Calculations on Ru(0001): AlH(acac)* -> AlH* + acac* (acac: acetylacetonate) with r2SCAN+rVV10//rev-vdW-DF2 (remark: this method puts whole depositions too far uphill) yield a reaction energy with each species adsorbed separately of 0.94 eV.
Calculations on C1 In1 Ti2 (P6_3/mmc, #194) ((0001) single crystal, transport along [11-20], fully diffuse surface scattering (p = 0)) with r2SCAN + a Boltzmann size-effect model (remark: not checked against measurements; its bulk resistivity comes from a calculation that missed its lab check) yield a resistivity of a 5 nm wide square wire at 295 K of 33.9 μΩ cm, a resistivity of a 10 nm wide square wire at 295 K of 21.1 μΩ cm and a resistivity of a 20 nm wide square wire at 295 K of 14.6 μΩ cm.
Calculations on a lone chlorine adatom on monolayer MoS2 with rev-vdW-DF2 (remark: not checked against measurements) yield an E_ads (vs. isolated atom, negative = bound) of -0.978 eV.
With RPBE//r2SCAN+rVV10, we obtain for the reaction Cl* + H* → HCl(g) (recombinative desorption) at neighbouring atoms of two dimers in one row (Si-Cl and Si-H) on otherwise clean Si(001)-2×1 at ε∥ = −3.0% (2.22 nm² slab cell) (remark: r2SCAN+rVV10 missed its lab check on barriers; a state with two lone dangling bonds may have a lower, spin-polarized form; no saddle was found) a forward reaction barrier, Ea,fwd of 1.83 eV.
Calculations on Al on Zn's site next to interstitial O in InGaZnO4 (P2/m) (Ga and Zn ordered in rows, charge 0, spin 1/2, about C1 symmetry, nucleus: O with 1 Al at 1.82 Å, 1 Ga at 1.82 Å, 1 O at 2.05 Å and 1 Zn at 2.24 Å, part of the defect, 2.05 Å from the atom with the most spin) with DD-PBE0 on HSE06 geometries (remark: this charge is never the stable one; the sign means little, as η is near 1) yield an oxygen-17 quadrupole coupling constant (QCC) of -5.45 MHz.
Calculations on the band of the Ge-H stretch of GeH bonded to three Ge (4 modes per cell) at the reacting site before the step Ge-H* + Hf(NMe2)4 → Ge-Hf(NMe2)3* + HNMe2 on Ge(100)-(2×1)-H phase with all dimers doubly occupied as H–Ge–Ge–H (lateral cell size 1.3 nm²) with r2SCAN+rVV10 yield an intensity-weighted mean harmonic frequency of 2059 1/cm, an anharmonic wavenumber ν̃_anh (Morse approximation) of 1977 1/cm and a harmonic wavenumber after deuteration (H → D) of 1466 1/cm.
Calculations on polar orthorhombic (Pca21) Hf0.25Zr0.75O2 with uncompensated vacancies on 6.25% of the O sites (stress-free, one quasi-random Zr24Hf8O60 cell) with LDA (remark: not checked against measurements) yield a bulk modulus K (VRH) of 205 GPa and a modulus of rigidity (Hill average) of 103 GPa.
With optB88-vdW//r2SCAN+rVV10, we obtain for the reaction RuO2(OH)(μ-O)* + H2 → RuHO(OH)2(μ-O)* on methylated amorphous SiO2 (a model of SiOCH), with 2.8 Si-CH3 and 1.4 OH per nm², carrying the product of C-H* + RuO4 → C-(RuO4·H)* (1.45 nm² cell) (remark: not checked against measurements; one patch of a glass that a learned potential made; the slab may have a lower form) an energy barrier with respect to the adsorbed state of 1.21 eV, an apparent barrier (transition state vs. separated reactants) of 1.12 eV and a ΔE_rxn (separated reactants → adsorbed products) of -0.66 eV.
With r2SCAN+rVV10, we obtain for a shorted capacitor of tetragonal (P4mm) BaTiO3 (001) between SrO-ended SrRuO3(001) electrodes (17 cation planes thick, ending in TiO2, at -2.2% biaxial strain, cubic perovskite SrRuO3 strained to fit the film, abrupt single-domain model, at the interface that the polarization points away from) (remark: not checked against measurements) a Ti(film)–Sr(electrode) contacts per unit interface area of 26.6 per nm², a length of the shortest contact between titanium in the film and strontium in the electrode of 3.37 Å, a mean separation of film Ti and electrode Sr atoms in contact across the interface of 3.37 Å, a Ba(film)–Sr(electrode) contacts per unit interface area of 6.6 per nm², a length of the shortest contact between barium in the film and strontium in the electrode of 3.97 Å and a mean separation of film Ba and electrode Sr atoms in contact across the interface of 3.97 Å.
Calculations on the gas-phase DI channel e⁻ + LaOF → 2e⁻ + LaF⁺ + O with r2SCAN-D4//ωB97X-D3(BJ) (remark: not checked against measurements) yield a thermodynamic threshold (T = 0 K) of 12.93 eV.
Calculations on SiHCl2 adsorbed on Si-terminated PtSi(011) (axes b < a < c) with rev-vdW-DF2 (remark: this method missed its lab check) yield a formation energy referenced to gas-phase HCl, SiH4 and H2 of -2.63 eV.
Calculations on an O atom (bonded to 3 In and 1 Zn; 3.82 Å from the defect) at an O vacancy holding two H (charge 0; as two H on metals; the missing O was bonded to 2 In and 2 Zn; nearest metals In at 2.1 Å, Zn at 2.2 Å, Zn at 2.3 Å, In at 2.3 Å and Zn at 3.3 Å) in amorphous In-Zn oxide (In:Zn = 2:1) with HSE06 on r2SCAN geometries (remark: such values missed their lab check; a learned potential made the glass) yield an oxygen-17 quadrupolar coupling C_Q of 3.33 MHz.
Calculations on the reaction cyclo[CCCCHCH(O)CH]* + O* → cyclo[CCCCCH(O)CH]* + OH* on Mo(110) with rev-vdW-DF2 yield a C-H separation at the saddle point for the dissociating bond of 1.61 Å, a TS H···O distance (bond formation) of 1.19 Å, a ν_imag of the transition state (magnitude, slab frozen) of 1399 1/cm, a net QTAIM charge on the adsorbate in the transition state of -3.50 e and a zero-point energy contribution to the forward activation barrier of -0.16 eV.
Calculations on Si–F bond cleavage in Si(OH)3-F by NH3 in aqueous solution (1 M etchant, 3 more waters treated explicitly, associative channel) with ωB97M-V/C-PCM//B3LYP-D4 (remark: this method missed its lab check; the change with temperature is unreliable) yield a log10 of the Eyring rate constant per bond (s⁻¹) at 80 °C and 1 M etchant of 0.1.
With r2SCAN+rVV10, we obtain for the reaction Si-N + HCl → Si-Cl + H-N of one molecule with one Si-N bond in amorphous phase of Si3N4 (avg. over 3 typical bond sites) (remark: this method missed its lab check on reaction energies; a learned potential made the glass; many such bonds gave no path; at some sites the attacked bond doesn't fully break) an overall reaction energy from the free gas molecule and guest-free glass to the product (negative if downhill) of 2.14 eV.
Calculations on Ga substituting for Rh at the unstable stacking fault for 1/6[11-2] slip on (111) in Rh (metallic rhodium) (Fm-3m, #225) with PBEsol on r2SCAN geometries (remark: not checked against measurements) yield a segregation energy at the site closest to the fault plane (negative = bound) of -0.128 eV.
Calculations on the reaction O-H* + MoOF4 → O-MoOF3* + HF on hydroxylated monoclinic ZrO2(-111), with 4.5 bridging OH per nm² (1.33 nm² cell) with r2SCAN+rVV10 (remark: not checked against measurements; other bonds change too) yield a reaction energy to the fully separated products, referenced to the separated reactants of -2.24 eV and a product desorption energy of 0.93 eV.
With a collision-limit estimate on CCSD(T)//PBE0-D3(BJ), we obtain for the gas-phase reaction Mo(CO)5(CNMe) → Mo(CO)5 + CNMe (CNMe: methyl isocyanide) (remark: not checked against measurements) a log10 of an upper bound on the high-pressure rate constant in s⁻¹ at 200 °C of -1.8, a log10 of an upper bound on the high-pressure rate constant in s⁻¹ at 300 °C of 1.7 and a log10 of an upper bound on the high-pressure rate constant in s⁻¹ at 400 °C of 4.2.
Calculations on InAs (F-43m) with Si replacing 3.7% of the In atoms (6.6×10²⁰ cm⁻³) (ordered doping with neutral centers, lattice parameters constrained to undoped r2SCAN+rVV10 values, excluding spin-orbit coupling) with HSE06 on r2SCAN geometries (remark: not checked against measurements) yield an electron–dopant scattering potential (rms matrix element × cell volume) for states 0.60 Å⁻¹ apart and 1.21 eV from the band edge of 260 eV Å³.
Calculations on the reaction N-H* + N-GaMe2* → (N)2GaMe* + CH4 (later ligand exchange; following N-H* + GaMe3 → N-GaMe2* + CH4; the grafted Ga is bonded to one N and one NH2 of the surface) on GaN(10-10), with one NH2 on each top Ga and one H on each top N (0.99 nm² cell) with transition-state theory on HSE06-D3(BJ)//r2SCAN+rVV10 (remark: r2SCAN+rVV10 missed its lab check on barriers; a lower path may exist) yield a log10 of the rate constant in s⁻¹ at 100 °C of -10.6, a log10 of the rate constant in s⁻¹ at 200 °C of -5.7, a log10 of the rate constant in s⁻¹ at 300 °C of -2.5 and a log10 of the rate constant in s⁻¹ at 400 °C of -0.2.
Calculations on an unsupported (110) film with a thickness of 1.88 nm, made of Nb (niobium metal) (Im-3m, #229) ([001] transport, 8 ML slab, 300 K) with RPBE on rescaled r2SCAN geometries (remark: not checked against measurements) yield a ballistic conductance normalised to width of 40.2 G₀/nm, a Sharvin conductance per unit area of 1.65 ×10¹⁵ S/m², a Sharvin conductance per unit area relative to the bulk value of 0.870 and a conductivity ratio σ/σ_bulk assuming equal, constant relaxation times of 0.796.
Calculations on a peroxide center from intrinsic hole trapping (q = +2) in amorphous indium-gallium-zinc oxide with a metal atom ratio of 2:1:1 (on atoms within a few Å of an O site at the top of the valence band, originally bonded to Ga at 1.94 Å, Zn at 1.95 Å, In at 2.06 Å, Fermi level at the conduction band minimum, against the perfect film) with HSE06 (remark: a learned potential made the glass; not checked against measurements, and a related check on crystals missed; one site in one model) yield an E_form, charge state +2 of 2.75 eV.
Calculations on a C atom (bonded to H, 2 C and Zr; one of 5 alike) of intact adsorbed ZrCp(NMe2)3 on amorphous HfO2 with 6.7 OH per nm² (coverage 0.84 per nm²) with r2SCAN+rVV10 (remark: one small patch, and a learned potential made the glass; a bond of the surface opens) yield a C-H bond distance of 1.08 Å, a bond distance R(C–C) of 1.42 Å, a C-Zr bond distance of 2.52 Å and a vertical position with respect to the top non-H surface atom prior to adsorption of 2.4 Å.
Calculations on acac* + CH3OH* → Hacac* + CH3O* on Ir(211) (Hacac: acetylacetone (enol), acac: acetylacetonate) with rev-vdW-DF2 yield an O-H separation at the saddle point for the dissociating bond of 1.47 Å, a TS O···H distance (bond formation) of 1.10 Å, a ν_imag of the transition state (magnitude, slab frozen) of 457 1/cm, a net QTAIM charge on the adsorbate in the transition state of -0.58 e and a zero-point energy contribution to the forward activation barrier of -0.12 eV.
Calculations on the reaction Hf* + 4 F* + 2 C2H6(g) → Hf vacancy + HfF2(C2H5)2(g) + 2 HF(g) at a top Hf atom (originally bonded to 6 F) on HfF4(100) (1.52 nm² cell) with rev-vdW-DF2//r2SCAN+rVV10 (remark: r2SCAN+rVV10 missed its lab check on which materials etch) yield a ΔE_overall per atom removed of 7.41 eV.
With LAK with a full core hole on r2SCAN geometries, we obtain for an O atom (neighbours Zn at 1.92 Å (which has 4 O), Zn at 2.08 Å (4 O), In at 2.17 Å (6 O), In at 2.24 Å (5 O); 1.94 Å from the defect) at an O vacancy (charge +2; the missing O was bonded to 2 In and 1 Zn; nearest metals Zn at 2.0 Å, In at 2.3 Å, In at 2.6 Å, Ga at 3.2 Å and Zn at 3.3 Å) in In-Ga-Zn oxide (amorphous, 3:1:2 metal atomic ratio) (1 eV broadening applied, energy calibrant: measured ZnO peak) (remark: not checked against measurements; a learned potential made the glass) an O K-edge XAS peak cross-section (1st of 3 peaks) of 1.04 Mb, a σ_peak (O K-edge, 2nd of 3 peaks) of 0.66 Mb and an O K-edge XAS peak height (absolute cross section, 3rd of 3 peaks) of 0.39 Mb.
With r2SCAN+rVV10, we obtain for vacancy-compensated Sr-doped ZrO2 in the antipolar Pbca structure, 3.12% Sr on cation sites, 1.56% V_O on O sites (on a (001) polar-phase template at +3% epitaxial strain, in its own energetically favored orientation, one Zr31SrO63 quasirandom configuration) a Bader charge of Sr (average) of 1.61 e, a Bader charge of Zr (average) of 2.68 e and a Bader charge of O (average) of -1.35 e.
With scalar-relativistic PBE0, we obtain for the krypton–rubidium neutral-atom pair in isolation (b = 0 trajectory on the lowest electronic state found, as a function of relative translational energy) (remark: not checked against measurements) an apsis of the collision at 1 eV of 2.638 Å, an apsis of the collision at 3 eV of 2.301 Å, an apsis of the collision at 10 eV of 1.923 Å, an apsis of the collision at 30 eV of 1.568 Å, an apsis of the collision at 100 eV of 1.183 Å and an apsis of the collision at 300 eV of 0.884 Å.
With r2SCAN-D4//ωB97X-D3(BJ), we obtain for the gas-phase dissociative ionization e⁻ + Zr(MeCp) → Zr⁺ + MeCp + 2 e⁻ (remark: not checked against measurements; a ground state's spin is unsure; an atom's spin-orbit lowering may be too small) a thermodynamic threshold (T = 0 K) of 10.55 eV.
Calculations on an isolated pair of neutral C and Te atoms (lowest electronic state found, spin-unrestricted) with scalar-relativistic r2SCAN yield a ⟨S²⟩ at 0.15 Å of 2.00, a ⟨S²⟩ at 0.2 Å of 2.01, a ⟨S²⟩ at 0.25 Å of 2.01, a ⟨S²⟩ at 0.3 Å of 2.01, a ⟨S²⟩ at 0.35 Å of 2.01 and a ⟨S²⟩ at 0.4 Å of 2.01.
With r2SCAN+rVV10, we obtain for Mn (single atom) / free-standing pristine 1L 1H-MoSe2 (remark: this method missed its lab check) a −ΔE_ads at the most stable site, relative to the free atom of 0.88 eV, a saddle-point energy for permeation relative to the free atom of 0.06 eV, a most favorable site energy measured from bulk manganese of 2.57 eV and an energy of the penetration transition state referenced to bulk Mn of 3.51 eV.
With r2SCAN with semicore states, we obtain for a Zn atom (bonded to 4 O at 1.91 to 1.96 Å) in In-Ga-Zn oxide (amorphous, 2:2:1 metal atomic ratio) (non-defective cell, melt-quench realization 6) (remark: such values missed their lab check; a learned potential made the glass; the sign means little, as η is near 1) a ⁶⁷Zn C_Q of 6.1 MHz.